| Crystal | Space group | Case | Functional | Remark | Result |
|---|---|---|---|---|---|
| 6R-CaSi₂ | - | - | r²SCAN | not checked against measurements | product ρλ of resistivity and mean free path (constant mean free path, along a) 37.6 ×10⁻¹⁶ Ω m²; product ρλ of resistivity and mean free path (constant mean free path, along c) 77.9 ×10⁻¹⁶ Ω m²; product ρλ of resistivity and mean free path (constant mean free path, averaged over directions) 45.5 ×10⁻¹⁶ Ω m² |
| SrCu2Si2 | I4/mmm | r2SCAN structure | r2SCAN+SOC | - | product ρλ of resistivity and mean free path (constant mean free path, along a) 13.9 ×10⁻¹⁶ Ω m²; product ρλ of resistivity and mean free path (constant mean free path, along c) 10.4 ×10⁻¹⁶ Ω m²; product ρλ of resistivity and mean free path (constant mean free path, from the conductivity's mean over directions) 12.5 ×10⁻¹⁶ Ω m² |
| L12 Rh₃V | - | - | TASK | not checked against measurements | product ρλ of resistivity and mean free path (constant mean free path) 8.84 ×10⁻¹⁶ Ω m² |
| α-Bi₂Pd | C2/m, no. 12 | r²SCAN geometry, b < c < a setting | r²SCAN | - | product ρλ of resistivity and mean free path (constant mean free path, from the conductivity's mean over directions) 17.5 ×10⁻¹⁶ Ω m² |
| PbHf₂C MAX phase | - | - | r2SCAN+SOC | not checked against measurements | product ρλ of resistivity and mean free path (constant mean free path, along a) 10.3 ×10⁻¹⁶ Ω m²; product ρλ of resistivity and mean free path (constant mean free path, along c) 59.2 ×10⁻¹⁶ Ω m²; product ρλ of resistivity and mean free path (constant mean free path, averaged over directions) 14.2 ×10⁻¹⁶ Ω m² |
| Ta5As4 | I4/m | r2SCAN structure | r²SCAN | - | product ρλ of resistivity and mean free path (constant mean free path, along a) 42.3 ×10⁻¹⁶ Ω m²; product ρλ of resistivity and mean free path (constant mean free path, along c) 19.6 ×10⁻¹⁶ Ω m²; product ρλ of resistivity and mean free path (constant mean free path, from the conductivity's mean over directions) 30.5 ×10⁻¹⁶ Ω m² |
| L12 Ag₃Mg | - | r2SCAN-optimized geometry | HSE06 | - | product ρλ of resistivity and mean free path (constant mean free path) 8.66 ×10⁻¹⁶ Ω m² |
| Ir₇Mg₄As₆ | Im3̄m, no. 229 | r2SCAN-optimized geometry | PBEsol | - | product ρλ of resistivity and mean free path (constant mean free path) 24.4 ×10⁻¹⁶ Ω m² |